{"compound": "Ca1 Cu2 Pt1", "space_group": "R3m", "method": "HISS", "computed band gap [eV]": 0.00}